CuSnO₂, atomically thin sheet
functional: PBE+D3(BJ)
net spin moment: 0.25 μB per atom

MnTiS₂Br₂ [Pmm2]
functional: DFT-LDA
net spin moment: 0.70 μB per atom

CoNiCu [P3m1], (11-20) surface, 3.7 Å film
functional: GGA-PBEsol
net spin moment: 0.88 μB per atom

NiFe(10-10) surface [R-3m], 5.7-Å-thick slab
functional: GGA-PBEsol
net spin moment: 1.73 μB per atom

MnSnGe(100) surface [P4/nmm], 10.8-Å-thick slab
functional: WC
remark: not the ground state
net spin moment: 0.97 μB per atom

MnCoSi [Pnma], (001) surface, 10.2 Å film
functional: GGA-PBE
net spin moment: 1.21 μB per atom

VInB₂O₆ [R-3]
functional: LDA+U
net spin moment: 0.20 μB per atom

α-Fe₂O₃ [R-3c]
functional: optB86b-vdW
remark: doubtful: the cells may be in different spin or electronic states, so their differences needn't come from the stated change
net spin moment: 1.32 μB per atom
lab value: saturation moment per atom 0.002 μB (α (hematite), in a saturating field, along perpendicular to [111], weak ferromagnetic moment of canted antiferromagnet)

CuCrS2 [R3m], (11-20) surface, 6.9 Å film
functional: DFT-LDA
net spin moment: 0.75 μB per atom

ZrCoH₃ [Cmcm]
functional: DFT-LDA
net spin moment: 0.10 μB per atom

PdNi₅ [C2/m]
functional: GGA-PBEsol
net spin moment: 0.59 μB per atom

orthorhombic YCrO₃
functional: GGA-PBE
remark: not the ground state
net spin moment: 0.60 μB per atom

orthorhombic Fe₂N(001) surface, 4.7-Å-thick slab
functional: GGA-PBEsol
net spin moment: 1.19 μB per atom

NiPt(100) surface [C2/m], 13.1-Å-thick slab
functional: GGA-PBE
net spin moment: 0.57 μB per atom

NbMn, (010) thin film, roughly 11 Å in thickness, corresponding to a {110} face of the cubic parent
functional: DFT-LDA
net spin moment: 0.38 μB per atom

MnSbS2Br [C2/m], (010) surface, 3.8 Å film
functional: GGA-PBEsol
net spin moment: 1.00 μB per atom

alpha-MoCl₃
functional: DFT-LDA
net spin moment: 0.11 μB per atom

Pd₂Ni₃(001) surface [C2/m], 16.4-Å-thick slab
functional: GGA-PBEsol
net spin moment: 0.57 μB per atom

CoAl₂ [P-3m1]
functional: GGA-PBE
net spin moment: 0.46 μB per atom

full-Heusler Co₂ZrGa(110) surface, 8.5-Å-thick slab
functional: r²SCAN
net spin moment: 0.31 μB per atom

TiCoGe [P-62m]
functional: LDA (VWN)
net spin moment: 0.00 μB per atom

MnSb₄ [P-1]
functional: r²SCAN
net spin moment: 0.56 μB per atom

TiGa₃O₆ [R3]
functional: GGA-PBE
net spin moment: 0.09 μB per atom

Ni₄TiSiO₈ [F-43m]
functional: GGA-PBEsol
net spin moment: 0.57 μB per atom